Computed values

Formula & Symmetry & System & Functional & N(E) within ~0.2 eV of E_F [states/eV per atom] & Average Fermi velocity [10⁵ m/s] & Polarization-averaged intraband plasma energy [eV] & Bare in-plane plasma frequency ω_p,ab [eV] & c-axis Drude plasma frequency [eV] & Orientation-averaged ρλ product [10⁻¹⁶ Ω m²] \\
\hline
Ir₂RhNb & P4/mmm & fixed NbRhCo₂ cell & r2SCAN meta-GGA & 0.317 & 7.716 & 6.642 & 6.755 & 6.411 & 9.725 \\